When a free-standing (001) slab of monoclinic (P21/c) ZrO<sub>2</sub> with 6 cation layers (with 1 × (O replaced by 2 F) on each face per 27 Å² cell) is calculated with r²SCAN+rVV10 (remark: not checked against measurements), the percent change in the distance between cation planes 1 and 2 with respect to the bulk (counting inward from each surface and averaging the two) is -0.2 %, the percent change in the distance between cation planes 2 and 3 with respect to the bulk (counting inward from each surface and averaging the two) is 0.4 % and the percent change in the distance between cation planes 3 and 4 with respect to the bulk (counting inward from each surface and averaging the two) is 0.3 %.

When a vacuum-separated HfO<sub>2</sub> (111) slab containing 5 cation planes and constructed from the cubic structure (space group Fm-3m) (at +1.5% biaxial strain, bare, held to its symmetry) is calculated with r²SCAN+rVV10 (remark: this method missed its lab check; keeps its phase only while its symmetry is held), the percent change in the distance between cation planes 1 and 2 with respect to the bulk (counting inward from each surface and averaging the two) is -1.6 % and the percent change in the distance between cation planes 2 and 3 with respect to the bulk (counting inward from each surface and averaging the two) is 0.3 %.

We ran r²SCAN+rVV10 on a polar o-phase (Pca21) Hf<sub>0.5</sub>Zr<sub>0.5</sub>O<sub>2</sub> (111) film with 5 layers of metal ions and vacuum on both sides (polar axis c, Hf and Zr in alternate planes, with 1 × (O replaced by N on the positive face and O replaced by F on the negative face) per 45 Å² cell) (remark: not checked against measurements) and found that its relaxation of the metal-layer spacing d_1,2 compared with the bulk crystal (first layer on the positive side of the polarization) is -1.0 %, its relaxation of the metal-layer spacing d_2,3 compared with the bulk crystal (first layer on the positive side of the polarization) is 0.1 %, its relaxation of the metal-layer spacing d_3,4 compared with the bulk crystal (first layer on the positive side of the polarization) is 0.2 % and its relaxation of the metal-layer spacing d_4,5 compared with the bulk crystal (first layer on the positive side of the polarization) is -0.4 %.